Calculated properties

We ran binary-encounter-Bethe (BEB) theory on G0W0 levels//ωB97X-D3(BJ) on gaseous ZnPh (name: phenylzinc) (remark: not checked against measurements) and found that its peak position of the electron-impact ionization cross section is 72 eV.

When gaseous HOF (name: hypofluorous acid) is calculated with binary-encounter-Bethe (BEB) theory on G0W0 levels//ωB97X-D3(BJ) (remark: not checked against measurements), the peak position of the electron-impact ionization cross section is 110 eV.

We ran binary-encounter-Bethe (BEB) theory on G0W0 levels//ωB97X-D3(BJ) on gaseous In(C5Me5) (name: (pentamethylcyclopentadienyl)indium) (remark: not checked against measurements) and found that its peak position of the electron-impact ionization cross section is 70 eV.

When gaseous SeO2F2 (name: difluorodioxoselenium) is calculated with binary-encounter-Bethe (BEB) theory on G0W0 levels//ωB97X-D3(BJ) (remark: not checked against measurements), the peak position of the electron-impact ionization cross section is 106 eV.

We ran binary-encounter-Bethe (BEB) theory on G0W0 levels//ωB97X-D3(BJ) on gaseous SiCl3(NEt2) (name: trichloro(diethylamino)silane) (remark: not checked against measurements) and found that its peak position of the electron-impact ionization cross section is 72 eV.

When gaseous GeH(OH) (name: hydrido(hydroxo)germanium) is calculated with binary-encounter-Bethe (BEB) theory on G0W0 levels//ωB97X-D3(BJ) (remark: not checked against measurements), the peak position of the electron-impact ionization cross section is 68 eV.

We ran binary-encounter-Bethe (BEB) theory on G0W0 levels//ωB97X-D3(BJ) on gaseous Mg(OH)(dmap) (name: (1-dimethylamino-2-propoxo)(hydroxo)magnesium) (remark: not checked against measurements) and found that its peak position of the electron-impact ionization cross section is 77 eV.

We ran binary-encounter-Bethe (BEB) theory on G0W0 levels//ωB97X-D3(BJ) on gaseous SePh2 (name: diphenylselenium) (remark: not checked against measurements) and found that its peak position of the electron-impact ionization cross section is 68 eV.